With r2SCAN+rVV10, we obtain for Pb4Bi2S7 (R-3m) a mass density of 7.19 g/cm3, an energy above the lowest-energy combination of other phases of 18 meV atom⁻¹ and an atomisation energy per atom of 3.57 eV per atom.

With r²SCAN, we obtain for Zn₇RuO₁₆ (P1, #1) a V/N of 9.8 A^3/atom.

With r²SCAN, we obtain for CrTi₂B₆ (P6/mmm, #191) an E_form of -0.85 eV per atom.

Calculations on Pd₄La₃Ge₄ (Immm, #71) with r²SCAN yield a V/N of 21.4 A^3/atom.

With HSE, we obtain for TiMg₄N₄ (P1̄, #2) a magnetic moment per atom of 0.00 μB/atom.

Calculations on Ni₂TlS₂ (I4/mmm, #139) with r²SCAN yield a B_0 of 52 GPa.

Calculations on a (101̄0)-oriented surface of Zr₂O (P312, #149) with GGA-PBEsol yield a surface energy σ of 1.99 J/m2.

With r2SCAN+U, we obtain for a neutral manganese vacancy (V_{Mn}) in Mn₈Ba₈O₂₁ (Pm, #6) (Mn-rich) a formation energy of 5.18 eV.

Calculations on a (111)-oriented surface of InCu₆O₈ (Fm3̄m, #225) with r²SCAN (remark: on the second side of (111), next to Cu) yield a r2SCAN O₂(g) dissociative chemisorption barrier of 1.13 eV, a kinetic barrier to dissociation of surface-bound O₂ with the r2SCAN meta-GGA of 1.77 eV, a r²SCAN transition state energy for dissociative chemisorption of O₂ of 1.13 eV and a dissociative chemisorption energy of O₂ with fragments on neighbouring sites at the r²SCAN level of 0.88 eV.

With r2SCAN+rVV10, we obtain for a (201̄)-oriented surface of Ga₇ScSe₂₀ (Cm, #8) a surface energy σ of 0.16 J/m2.

With r²SCAN, we obtain for a fluorine interstitial (Fᵢ) in miassite (Rh₁₇S₁₅) a binding energy of an extra fluorine atom to the host lattice of 2.19 eV, a change in cell volume induced by one extra fluorine atom of 4.8 Å³ and a change in the cell's net magnetic moment due to a single fluorine interstitial of 0.00 μB.

Calculations on Sn₂Au₅ (C2/m, #12) with r²SCAN yield a V/N of 21.1 A^3/atom.